Simulation summary

compound; space group; system; functional; remark; result
ZnInGaO4; R3m; ordered model; r²SCAN + 3- and 4-phonon and isotope scattering; "not checked against measurements; the real, disordered material conducts heat much less well"; "mean phonon relaxation rate 1/τ (T = 300 K, f = 0.5 THz) 1.6 ns⁻¹; mean phonon relaxation rate 1/τ (T = 300 K, f = 1 THz) 7.7 ns⁻¹; mean phonon relaxation rate 1/τ (T = 300 K, f = 1.5 THz) 20 ns⁻¹; mean phonon relaxation rate 1/τ (T = 300 K, f = 2 THz) 35 ns⁻¹; mean phonon relaxation rate 1/τ (T = 300 K, f = 3 THz) 120 ns⁻¹; mean phonon relaxation rate 1/τ (T = 300 K, f = 4 THz) 170 ns⁻¹"
zincblende Ge0.5Si0.5; -; Li at an interstitial site (Li_i), ordered structure, +1 charge state; r²SCAN; -; direction-independent on-site spring constant k of lithium 3.6 eV/Å²
gaseous SiHClI2; -; name: chlorodiiodosilane; CCSD(T)//ωB97X-D3(BJ); not checked against measurements; "AIE (cation rearranges) 9.41 eV; EA_ad 1.26 eV; anion VDE 2.51 eV"
α-quartz SiO2; -; O self-interstitial (O_i), charge -1, spin 1/2, about C1 symmetry, nucleus: O with 2 Si at 1.70 to 1.82 Å, part of the defect and with the most spin; HSE; -; "isotropic hyperfine interaction with the oxygen-17 nucleus -15.3 MHz; axial component of the ¹⁷O hyperfine tensor, (A∥ − A_iso)/2 -92.0 MHz; net unpaired spin inside the atomic Voronoi polyhedron 0.541 electrons; site-projected net spin of s character (PAW sphere) 0.006 electrons; site-projected net spin of p character (PAW sphere) 0.470 electrons"
(0001) face of 4H-SiC with each surface silicon capped by a single OH group; -; "band of the Si-O stretch of OH bonded to Si (mixed with the motion of the slab's own bonds; 2 modes per cell) at the reacting site before the step O-H* + SiMe3(NMe2) → O-SiMe3* + HNMe2, 1.0 nm² per periodic cell"; rev-vdW-DF2; an idealized termination; ⟨d⟩ of the stretching bonds 1.670 Å
amorphous oxide with a metal composition of In:Ga:Zn = 1:1:4; -; "Zn atom (bonded to 4 O; 3.82 Å from the defect) at an O vacancy holding one H (charge -1; as H on metal; the missing O was bonded to 1 In, 1 Ga and 2 Zn; nearest metals Zn at 1.6 Å, In at 1.6 Å, Zn at 2.1 Å, Zn at 2.4 Å and Ga at 2.9 Å)"; HSE06 on r²SCAN geometries; "such values missed their lab check; a learned potential made the glass; it may ionize in a larger cell; metals trap two of the electrons, and in HSE06 such forms are almost never as stable as charge +1"; ⁶⁷Zn quadrupolar coupling constant C_Q -15.7 MHz
Si(110), with one H on each top Si atom; -; etch step (*Si)(*SiH)2SiH + NH3(g) → (*SiH)2SiH(NH2) + *SiH (NH3 breaking the Si-Si back bond), 1.25 nm² cell; HSE06-D3(BJ)//r²SCAN+rVV10 with a ωB97M-V cluster correction; not checked against measurements; "adsorption energy E_ads before reaction (negative = exothermic) -0.15 eV; energy change on forming the product from the separated reactants 0.16 eV"
dissociation of adsorbed Si2H6 into 2 adsorbed SiH3 on Rh(111) at a Cl precoverage of 6.0 nm⁻²; -; slab cell with a surface area of 1.01 nm²; optB88-vdW//rev-vdW-DF2; "the same calculation in rev-vdW-DF2 missed its lab check on clean surfaces' barriers; the path may rise further; only an estimate, as no saddle converged; further bonds break past the saddle"; apparent activation energy relative to the gas-phase reactant -0.43 eV
breakdown of CH2NH already adsorbed on copper (111) into CH2* and NH*; -; -; optB88-vdW//rev-vdW-DF2; not checked against measurements; reaction energy at infinite separation of the adsorbed species 0.93 eV
Ca2ZrO4 member of the Ruddlesden-Popper homologous series; -; (001)-oriented film, -2% in-plane biaxial strain, Pbca phase; DD-PBE0 on r²SCAN+rVV10 geometries; not checked against measurements; calculated energy band gap 6.4 eV
the aqueous cleavage of the Ge-N bond of Ge(OH)3-NHGeH3 (a cluster model of germanium oxynitride) by HCl; -; 3 further explicit waters, etchant at 1 mol/L, its parts already together, associative path; ωB97M-V/SMD//B3LYP-D4; this method missed its lab check; "activation free energy at 25 °C (largest rise from the reactants or any earlier minimum) 39.0 kJ mol⁻¹; log10 of the pseudo-first-order Eyring rate constant per bond in s⁻¹ at 25 °C and 1 mol/L preassociated etchant 6.0"
non-crystalline In-Ga oxide of metal composition In:Ga = 1:1; -; "O atom (bonded to 3 Ga; 2.81 Å from the defect) at an O vacancy holding two H (charge 0; as two H on metals; the missing O was bonded to 1 In and 2 Ga; nearest metals Ga at 1.8 Å, In at 2.1 Å, Ga at 2.9 Å, Ga at 3.0 Å and Ga at 3.3 Å)"; r²SCAN; "not checked against measurements; a learned potential made the glass; includes a lasting rearrangement of the glass; with the core hole its sign may differ"; "O 1s binding energy shift in the initial-state approximation, relative to the O mean in the pristine film -0.15 eV; initial-state O 1s core-level shift (CLS) from the same atom's binding energy in the pristine structure 0.01 eV"
butanal adsorbed on hydroxylated α-Al2O3(0001), with 15.3 bridging OH per nm²; -; non-dissociative adsorption, θ = 0.73 nm⁻²; r²SCAN+rVV10; -; "minimum H-bond length, surface O-H···O (H···acceptor distance) 2.00 Å; maximum adsorption-induced C–O bond length change 0.011 Å"
reaction Cu(hfac)(vtms)* → Cu(hfac)* + vtms* on Al-terminated θ-CuAl2(001) precovered with 15.9 Al per nm²; -; 1.83 nm² cell, hfac: hexafluoroacetylacetonate, vtms: vinyltrimethylsilane, SiC5H12; r²SCAN+rVV10//rev-vdW-DF2; "the same calculation in rev-vdW-DF2 missed its lab check on clean surfaces' barriers; the surface itself rearranges; only an estimate, as no saddle converged; the clean surface's value is doubtful; further bonds break past the saddle; it binds differently on the clean surface"; TS energy shift, covered minus clean surface, gas-referenced -0.37 eV
HfSiO4; I41/amd; B on Si's site, in its lowest form at each charge; HSE; not checked against measurements; "charge-state transition level (0/1-) referenced to the VBM 1.17 eV; pressure coefficient of ε(0/-1) − EV -4 meV/GPa; shift per unit pressure of the (0/-1) trap depth measured from the conduction band edge, EC − ET 29 meV/GPa"
C–C bond scission (C2* → 2 C*) on the Ni–Si-terminated (111) surface of NiSi; -; -; rev-vdW-DF2; this method missed its lab check; activation energy from the adsorbed reactant 1.96 eV